Simulation summary

Compound	Symmetry	Case	Functional	Remark	Result
hydroxylated rutile SnO2(110), with 4.7 terminal OH and 4.7 bridging OH per nm²	-	ordered monolayer of the silanetriol C8H20O3Si (O-H* + R-Si(OH)3 → O-Si(OH)2R* + H2O, R = octyl), coverage 3.11 molecules nm⁻², 2 per surface cell	BEEF-vdW on rev-vdW-DF2 geometries	not checked against measurements; sensitive to the slab's thickness; the silanes aren't cross-linked	per-molecule reaction energy ΔEr (from the uncoated surface and gaseous reactant, ΔEr < 0 favorable) -0.63 eV
the reaction Ni(CH3NC(CH3)NCH2)(Me-amd)* → Ni(Me-amd)* + CH3NC(CH3)NCH2* on Al-terminated NiAl(100)	-	Me-amd: N,N'-dimethylacetamidinate	harmonic transition-state theory on r2SCAN+rVV10//rev-vdW-DF2	the same calculation in rev-vdW-DF2 missed its lab check on barriers; an earlier saddle may be higher	decadic logarithm of the forward rate coefficient in s⁻¹ at 200 °C 1.8; decadic logarithm of the forward rate coefficient in s⁻¹ at 300 °C 3.6; decadic logarithm of the forward rate coefficient in s⁻¹ at 400 °C 4.9; log10 of the reverse rate constant in s⁻¹ at 300 °C, per site at unit coverages 0.0
BP	F-43m	in tension along [110], other stresses relaxed	r2SCAN	-	volume change at 1% tensile strain 0.8 %; volume change at 2.5% tensile strain 2.0 %; volume change at 5% tensile strain 3.9 %; volume change at 7.5% tensile strain 5.8 %; volume change at 10% tensile strain 7.6 %; volume change at 12.5% tensile strain 9.5 %
aluminium nitride (AlN)	-	Zr atom occupying an Al lattice site, charge 0, spin 1/2, about Cs symmetry, nucleus: Zr with 5 N at 2.06 to 2.74 Å, part of the defect and with the most spin	PBEsol on HSE06 geometries	hardly checked against measurements for such a metal; the orbital term is left out, and may be large; the isotropic part lacks core polarization	axial hyperfine parameter b of ⁹¹Zr (defined by A∥ = a + 2b) 17.5 MHz
amorphous oxide of In and Zn in the atomic ratio 2:1	-	O atom (bonded to 2 In and 2 Zn; to 2 In and 1 Zn without the defect; 3.54 Å from the defect) at interstitial H (charge +1; as a hydroxyl; nearest metals Zn at 2.4 Å, In at 2.6 Å, In at 2.8 Å, In at 2.8 Å and In at 3.4 Å)	HSE06 on r2SCAN geometries	such values missed their lab check; a learned potential made the glass; includes a lasting rearrangement of the glass	¹⁷O QCC (C_Q) 2.71 MHz
hexagonal titanium carbosilicide (Ti₃SiC₂)	P6₃/mmc	vacancy-mediated K diffusion, on the Si sublattice, in a pair with one Si vacancy	RPBE on r2SCAN geometries	not checked against measurements; activation energies built on it missed their lab check	migration barrier within the (001) plane 0.82 eV; E_saddle,max (solute hops) − E_min (solute–vacancy pair) 0.53 eV
gas-phase ligand exchange Ru(Me-amd)2(CO)2 + AlCl3 → Ru(Me-amd)Cl(CO)2 + Al(Me-amd)Cl2	-	Me-amd: N,N'-dimethylacetamidinate	transition-state theory with Eckart tunneling on PBE0-D3(BJ)//ωB97X-D3(BJ)	not checked against measurements; in ωB97M-V at 300 °C it's limited by collisions, so only an upper bound; overstated, as the saddle lies below the reactants; the pair may be trapped as a complex	log₁₀ of the rate coefficient in cm³ molecule⁻¹ s⁻¹ at 100 °C in the high-pressure limit -9.6; log₁₀ of the rate coefficient in cm³ molecule⁻¹ s⁻¹ at 200 °C in the high-pressure limit -9.6; log₁₀ of the rate coefficient in cm³ molecule⁻¹ s⁻¹ at 300 °C in the high-pressure limit -9.6; log₁₀ of the rate coefficient in cm³ molecule⁻¹ s⁻¹ at 400 °C in the high-pressure limit -9.5
amorphous oxide of In and Zn in the atomic ratio 1:1	-	In atom (neighbours O at 2.06, 2.09, 2.16, 2.17 and 2.31 Å; nearest metal Zn at 3.04 Å), defect-free quenched configuration #5	r2SCAN	not checked against measurements; a learned potential made the glass	initial-state In 1s core-level binding energy shift relative to the In average in the defect-free film -0.15 eV